## gaseous SnH2(NCMe), name: (acetonitrile)dihydridotin
G0W0@ωB97X-D3(BJ)//ωB97X-D3(BJ) results
negative of the energy of occupied level 1 relative to vacuum, counted from the highest, degenerate levels grouped: 7.5 eV

## amorphous In-Zn oxide (In:Zn = 5:1), O atom (bonded to 2 In and 2 Zn; 3.72 Å from the defect) at interstitial H (charge +1; as a hydroxyl; nearest metals Zn at 2.3 Å, Zn at 2.3 Å, In at 2.5 Å, In at 2.6 Å and In at 2.7 Å)
r2SCAN results
remark: not checked against measurements; a learned potential made the glass; without the cell's charged background, about 0.2 eV higher per unit of positive charge; with the core hole its sign may differ
initial-state O 1s core-level binding energy shift relative to the O average in the defect-free film: 0.09 eV
initial-state ΔBE(O 1s) vs. the same atom without the defect: 0.19 eV

## C-type Y₂O₃, F–Al defect pair (F_O–Al_Y), charge 0, C1 symmetry, atom: the defect's Al, with 4 O as neighbours
r2SCAN results
Einstein frequency along the stiffest axis (all other atoms fixed): 463 cm^-1
single-atom vibrational frequency along the axis of intermediate stiffness with all other atoms frozen: 432 cm^-1
lowest vibrational wavenumber from the single-atom partial Hessian (all other atoms frozen): 401 cm^-1

## β-Si₃N₄ (space group P6₃/m), vacancy–Hf defect pair (Vac_N–Hf_Si), charge 0, spin 1/2, on the N site with 3 Si at a mean 1.73 Å, about Cs symmetry, nucleus: Hf with 4 N at 2.01 to 2.74 Å, part of the defect and with the most spin
DD-PBE0 on HSE06 geometries results
N↑ − N↓ in the atom's Voronoi cell: 0.268 electrons

## HfO₂(1̄11) (monoclinic, clean surface), N atom (in C6H18N3Sn; bonded to 2 C and Sn, and to Hf of the surface; one of 2 alike) of the adsorbed product of the step Sn(NMe2)4 → Sn(NMe2)3* + NMe2*, surface concentration Γ = 0.76 nm⁻²
PBEsol ΔSCF on r2SCAN+rVV10 geometries results
remark: not checked against measurements; the product may have lower forms
ΔBE(N 1s) relative to N bound to 2 C and Sn in TDMASn vapor: 0.61 eV

## H-covered Ge(100)-p(2×1) with all dimers doubly occupied (one H per dimer Ge), C atom (in C4H10AlO; bonded to 3 H and C; one of 2 alike) of the adsorbed product of the step Ge-H* + AlMe2(OiPr) → Ge-AlMe(OiPr)* + CH4, surface concentration Γ = 0.78 nm⁻²
r2SCAN ΔSCF on r2SCAN+rVV10 geometries results
remark: not checked against measurements; the product may have lower forms
C 1s BE shift from gas-phase Al(CH3)2(OiPr) (reference atom: C bonded to 3 H and C): -0.98 eV
initial-state part of the C 1s shift (relative to C bonded to 3 H and C in gaseous AlMe2(OiPr)): 0.21 eV
final-state part of the C 1s core-level shift relative to C bonded to 3 H and C in gas-phase AlMe2(OiPr): -1.19 eV

## alpha-Al₂O₃ (space group R3̄c), H–Mg defect pair (Hᵢ–Mg_Al), total magnetization (μB): 1 for q = -1, 0 for q = -2, metastable minimum for q = -1
HISS + one-dimensional multiphonon theory with HSE06 coupling results
remark: one charge is never the lowest (negative U); the pair isn't bound at some charges; from an extrapolated curve; other routes probably dominate; depends on where the coupling is taken; such values missed their lab check badly, and real capture can be far faster
direct multiphonon hole capture cross-section at 300 K, charge state -2: 2.2e-23 cm²

## acid-promoted Ga-O bond hydrolysis of Ga(OH)₂(H₂O)-OSi(OH)₃ by H₃O⁺ in aqueous solution (cluster model of Ga silicate), 3 additional explicit water molecules, 1 M etchant, hydrolysis
r2SCAN-D4/SMD//B3LYP-D4 results
remark: this method missed its lab check; includes the metal's uptake of water; the metal may hold too few waters; forms with a further bridge, which can be much lower, were left out
ΔG(separated reactants → reactant complex) at 25 °C: -15.9 kJ/mol
ΔG of the product complex vs. separated reactants (25 °C): -4.2 kJ/mol

## nitrogen substituting for oxygen in amorphous indium gallium oxide with In:Ga = 1:5, averaged over 8 sites with 3 Ga around the substituted O
HSE06 results
remark: a learned potential made the glass; not checked against measurements, and a related check on crystals missed; a single hole may be bound too weakly
effective Hubbard correlation energy U of the defect: 0.13 eV

## the reaction AlI3* + NiCl2* → AlClI3* + NiCl* on Al-terminated NiAl(100)
optB88-vdW//rev-vdW-DF2 results
remark: this method puts whole depositions too far uphill; an adsorbate has partly split
ΔE_rxn (species adsorbed separately): -0.24 eV

## ordered Hf₀.₅Zr₀.₅O₂ (space group Pc), W–Al defect pair (W_Hf–Al_Zr), polar orthorhombic phase, Hf and Zr in alternate (001) planes, charge -1, spin 1, about C1 symmetry, nucleus: Hf with 7 O at 2.05 to 2.24 Å, 3.46 Å from the atom with the most spin
PBEsol on HSE06 geometries results
N↑ − N↓ in the atom's Voronoi cell: 0.005 electrons

## clean Ru(0001) surface, band of the antisymmetric W-F stretch of F bonded to W (one mode per cell) at the reacting site before the step WF4* → WF3* + F* (earlier: WF6 dissociates at its bond to F, then the fragment gives F to the face), A_cell = 1.0 nm²
r2SCAN+rVV10 results
remark: not checked against measurements
out-of-plane IR intensity per cell: 0.2 km/mol

## gas-phase reaction TaMe5 + H2O → TaMe4(OH) + CH4
transition-state theory on PBE0-D3(BJ) results
remark: not checked against measurements; the barrier from the reactants' complex may be much higher
lg(k′/s⁻¹) at 200 °C and 100 Pa coreactant partial pressure, pseudo-first-order: 0.6
lg(k′/s⁻¹) at 300 °C and 100 Pa coreactant partial pressure, pseudo-first-order: 0.8
lg(k′/s⁻¹) at 400 °C and 100 Pa coreactant partial pressure, pseudo-first-order: 1.0

## Mo–O bond cleavage in MoO₂(OH)-OMoO₂OH (a cluster model of MoO₃) by HF₂⁻ in aqueous solution, 1 extra explicit water, etchant concentration 1 mol dm⁻³, route on which the metal binds the new group first
ωB97M-V/SMD//B3LYP-D4 results
remark: this method missed its lab check; the metal has fewer neighbors than in many solids, so may react far more easily than its film; the metal may hold too few waters; with so few waters the barrier may be far off; ωB97M-V's barriers on metals are below measured ones; forms with a further bridge, which can be much lower, were left out
gas-phase electronic term ΔE‡_gas of the Gibbs energy of activation at 25 °C: 66.4 kJ/mol
continuum solvation contribution to ΔG‡ at 25 °C: -24.0 kJ/mol
zero-point correction to the Gibbs free energy barrier at 25 °C: -11.7 kJ/mol
thermal enthalpy component of the free energy barrier at 25 °C: -2.8 kJ/mol
entropy term (-TΔS) of the free energy barrier at 25 °C: 4.7 kJ/mol

## the reaction SiBr3CH3* → SiBr2CH3* + Br* on Si-terminated ZrSi2(021) (axes c < a < b)
harmonic transition-state theory on optB88-vdW//rev-vdW-DF2 results
remark: the same calculation in rev-vdW-DF2 missed its lab check on barriers; the saddle is mainly another motion than the bond's breaking
log10 kf(200 °C) in s⁻¹: 10.0
log10 kf(300 °C) in s⁻¹: 10.3
log10 kf(400 °C) in s⁻¹: 10.6
log10(k_rev/s⁻¹) at 300 °C, per site at unit coverages: -4.0
reactive sticking coefficient at 300 °C (log10): -1.5

## Ga vacancy with added 3 H near the interface of pseudomorphic Al0.25Ga0.75N on GaN(0001), 4.2 Å into the Al0.25Ga0.75N from interface 1, the Ga face, (0001), of GaN against Al0.25Ga0.75N
r2SCAN results
remark: one site in one model; the same calculation in HSE06 missed its lab check
Fermi level position above the GaN VBM where the stable charge state changes between +1 and 0: 0.02 eV

## (2×1)-reconstructed Si(100) surface with each dimer capped by one OH and one H and all OH on the same side of the row, gain peak (mostly the Si-H stretch of SiH bonded to three Si) in the infrared difference spectrum (after less before, reacting groups only, field normal to the surface, 20 cm-1 line width) of the step O-H* + O-MoO2Cl* → (O)2MoO2* + HCl (earlier: MoO2Cl2 binds at O-H and loses Cl as HCl), A_cell = 1.2 nm²
r2SCAN+rVV10 results
remark: the product may have lower forms
harmonic vibrational wavenumber ν̃: 2180 cm^-1

## Al-terminated D0₂₃-ZrAl₃(110) with adsorbed Al(CH₃CH(CH₂)CH₃)3I
rev-vdW-DF2 results
remark: an adsorbate has partly split
net Bader charge of the adsorbate: -0.87 e
ΔΦ upon adsorption (1 adsorbate per 2.45 nm²): 0.02 eV
highest harmonic vibrational frequency of the adsorbate: 3008 cm^-1

## initially bare Mo(100), then modified (added F: 7.6 per nm²), recoil ejection of MoF from the surface, kick along the outward normal to the group MoF as a whole with ligands that it shared with its neighbours, which has 8 Mo-Mo and 1 F-Mo bonds to the surface and whose Mo lies 1.60 Å below the highest atom, 0.79 nm² cell at 0 K, one trajectory after a recoil of 7.767 eV
r2SCAN molecular dynamics results
kinetic energy of MoF along the surface normal at t = 15.51 fs: 6.25 eV
kinetic energy of MoF along the surface normal at t = 32.62 fs: 4.58 eV
kinetic energy of MoF along the surface normal at t = 51.42 fs: 3.39 eV
kinetic energy of MoF along the surface normal at t = 73.06 fs: 2.46 eV
kinetic energy of MoF along the surface normal at t = 102.48 fs: 1.64 eV
kinetic energy of MoF along the surface normal at t = 134.8 fs: 1.11 eV

## beta-Ga2O3 (space group C2/m), Sb on Ga's site, octahedral Ga site, neutral
r2SCAN + T-matrix results
remark: not checked against measurements
first (lowest) phonon-scattering resonance frequency, from phase shifts, whether sharp or broad: 1.5 THz

## α-cristobalite SiO2(101) with 4.9 single silanols per nm², band of the rock of CH2 bonded to C and N (mixed with the rock of CH3 bonded to C; the lower in wavenumber of 2 such; 2 modes per cell) at the reacting site after the step O-SiMe3* + SiH2(NEt2)2 → O-SiH2(NEt2)* + SiMe3(NEt2) (earlier: SiMe3(NMe2) binds at O-H and loses NMe2 as HNMe2), 1.6 nm² cell
r2SCAN+rVV10 results
remark: the product may have lower forms
share of the assigned vibration in the band: 45 %

## InGaZnO₄ (space group R3m) doped with 3.1×10²¹ cm⁻³ Sn on 25% of the Zn sites, Ga/Zn layer-ordered crystal, periodic neutral dopants on Cs sites, pristine r2SCAN cell, no SOC
LAK on r2SCAN geometries results
remark: not checked against measurements; the host is distorted throughout the cell; another form is close in energy, and other methods may prefer it
calculated mean energy of the Sn s in-gap level relative to the valence band maximum: 2.57 eV
calculated bottom of the Sn s level in the gap, above the valence band edge: 2.14 eV
calculated Sn s gap-band top above the valence-band top: 2.81 eV
fractional occupation of the Sn s level in the band gap: 100 %
share on Sn of the Sn s level in the gap: 32 %

## the reaction Rh(Me-amd)(CO)2* → Rh(CH3NC(CH3)NCH2)(CO)2* + H* on Rh(111) precovered with 10.2 O per nm², 1.57 nm² cell, Me-amd: N,N'-dimethylacetamidinate
rev-vdW-DF2 results
remark: this method missed its lab check on clean surfaces' barriers; any barrier to entering the layer is left out
ETS − E(gas-phase reactant): -1.00 eV

## Co(tmeda)(CH3)Cl adsorbed on Co(0001), tmeda: tetramethylethylenediamine
optB88-vdW//rev-vdW-DF2 results
remark: the same calculation in rev-vdW-DF2 missed its lab check; some starts fell apart, so it may be short-lived
ΔE_form, energy zero set by solid Co and CH₄, NH₃, HCl and H₂ gases: 4.10 eV

## gaseous RuCl2(NH2), name: amidodichlororuthenium
G0W0@ωB97X-D3(BJ)//ωB97X-D3(BJ) results
remark: not checked against measurements
negative of the energy of occupied level 7 relative to vacuum, counted from the highest, degenerate levels grouped: 11.8 eV
negative of the energy of occupied level 8 relative to vacuum, counted from the highest, degenerate levels grouped: 11.9 eV
negative of the energy of occupied level 9 relative to vacuum, counted from the highest, degenerate levels grouped: 12.3 eV
negative of the energy of occupied level 10 relative to vacuum, counted from the highest, degenerate levels grouped: 13.2 eV
negative of the energy of occupied level 11 relative to vacuum, counted from the highest, degenerate levels grouped: 13.5 eV
negative of the energy of occupied level 12 relative to vacuum, counted from the highest, degenerate levels grouped: 13.6 eV

## amorphous mixed oxide of indium, gallium and zinc in the atomic proportions 1:1:2, O atom (of a hydroxyl; neighbours Ga at 1.85 Å (which has 4 O), Zn at 2.20 Å (4 O), In at 2.22 Å (5 O); H at 1.015 Å; 1.01 Å from the defect) at interstitial H (charge +1; as a hydroxyl; nearest metals Ga at 2.5 Å, In at 2.7 Å, Zn at 2.7 Å, Zn at 2.7 Å and Zn at 2.9 Å)
r2SCAN results
remark: such values missed their lab check; a learned potential made the glass
C_Q (e²qQ/h) of ¹⁷O: -4.51 MHz
EFG asymmetry parameter η: 0.63

## 4H-SiC, Os on the Si site (Os_Si), 4H polytype, charge +1, spin 1/2, on the quasi-cubic site of Si, about Cs symmetry, nucleus: Si with 4 C at 1.88 to 1.90 Å, 3.15 Å from the atom with the most spin
HSE06 results
N↑ − N↓ in the atom's Voronoi cell: 0.000 electrons

## dissociation of adsorbed SiH₄ into adsorbed SiH₃ and H on the Cl-covered, Si-terminated TaSi₂(101̄2) surface (9.2 Cl nm⁻²), lateral cell area: 1.53 nm²
RPBE//rev-vdW-DF2 results
remark: the layer has a lower arrangement that the search missed; the surface itself rearranges; the layer rearranges into a higher form than its reference, and a lower one may exist; may include a further rebuilding of the surface; the layer is metastable; the top lies below the separated reactants or products
ETS − E(gas-phase reactant): 1.75 eV

## perovskite-type SrTiO₃/CaTiO₃ superlattice with (110) interfaces, alternating 2 and 2 cation layers, stress-free, space group P1̄
r2SCAN+rVV10 results
remark: not checked against measurements
CN_eff(Ca): 8.4
maximum deviation of calcium from its ideal crystallographic position: 0.20 angstrom
average distance from Ti to its bonded neighbors: 1.951 angstrom
shortest bond distance involving titanium: 1.880 angstrom
CN_eff(Ti): 5.9
maximum deviation of titanium from its ideal crystallographic position: 0.08 angstrom

## additional nickel atom in the amorphous Ga₂O₃ matrix, charge +2, Fermi level at the gap centre, ⟨lowest-energy site⟩ averaged over the simulation cells
DD-PBE0 on r2SCAN geometries results
remark: not checked against measurements; a learned potential made the glass
E_sol (ref. free Ni atom): -5.87 eV

## m-ZrO₂, As on the O site (As_O), O site, CN = 4 (Zr), d_avg = 2.21 Å, M = 0 μB (q = +5), 1 μB (q = +4), metastable at q = +5
DD-r2SCAN results
remark: it has rearranged away from the named sites; one charge is never the lowest (negative U); an unsure charge correction; the carrier changes its orbital on the way; the host also self-traps holes; such barriers missed their lab check, and real ones can be far lower
classical barrier to hole trapping by the defect in charge state +4, from configuration-coordinate curves: 0.09 eV
hole capture barrier from Marcus theory (initial charge state +4): 0.00 eV

## Si–C bond-breaking reaction between H2O and the organosilicate low-k model compound Si(OH)₃-CH₃ in the aqueous phase, 1 further explicit water, in pure water, an alternative to the lowest path found, dissociative path
PBE0-D3(BJ)/SMD//B3LYP-D4 results
remark: this method missed its lab check; rough, as a constrained structure stands in for a saddle
Δ‡G at 25 °C (greatest increase from the reactants or any preceding local minimum): 209.5 kJ/mol